First-principles data

r2SCAN meta-GGA gives Fe$_{13}$In$_{3}$ (Amm2) a ρ$_{calc}$ of 8.240 g/cm^3, a mean nearest-neighbor separation of 2.480 Å, a unit-cell parameter a of 8.439 Å, a b lattice parameter of 5.862 Å, a unit-cell parameter c of 8.722 Å and an avg. distance from In to its 14 NNs of 2.809 Å.
DFT (PBEsol) predicts that Hf$_{3}$Co$_{2}$Si$_{3}$ (Cmcm) has a ΔH$_{f}$ of -0.91 eV/atom.
HSE06 hybrid DFT gives the $\mathrm{V_{Mg}}^{0}$ defect (site 2 of 2) in Mg$_{2}$Cd$_{3}$ZnSe$_{6}$ (Cm) (36-atom host supercell) (remark: doubtful) a total spin moment per cell of 2 μB.
r2SCAN meta-GGA predicts that a (001) film of Sc2GaSn3 (about 8 Å thick (on the ordered crystal's own axes), with Zn for the outermost Sn) (remark: doubtful) has a DOS near E$_{F}$ (about ±0.2 eV) of 0.923 states/eV per atom.